Calculated properties

At the DFT-r2SCAN level, a H interstitial next to a substitutional Si atom in diamond-cubic Ge shows a binding energy E_b (positive if bound) for (Si_Ge–H_i)⁺ from Si_Ge⁰ + H_i⁺ of 0.03 eV and a binding energy E_b (positive if bound) for (Si_Ge–H_i)⁻ from Si_Ge⁰ + H_i⁻ of 0.36 eV.